First-principles data

1. Ta4WRu3 (I4/mmm): SevenNet-l3i5 (machine-learned potential) Voigt–Reuss–Hill shear modulus 34.40 GPa, Young's modulus (Voigt–Reuss–Hill average) 98.39 GPa, c11 300.1 GPa, c12 171.8 GPa, c13 223.9 GPa, c33 269.5 GPa
2. rhombohedral Rb3CrO3F3 (R3): TASK CBM effective mass 5.26 m_e